Computed values

N_O in low-density a-InGaZnO₄ (5.53 g/cm³), charge -1, as a nitride ion, with N bonded to Ga at 2.01 Å, In at 2.16 Å, In at 2.25 Å, In at 2.37 Å, In at 2.39 Å / r2SCAN (remark: a learned potential made the glass) / highest harmonic wavenumber of the defect with the host atoms frozen 550 cm⁻¹ / net Bader charge of that nitrogen atom -1.60 e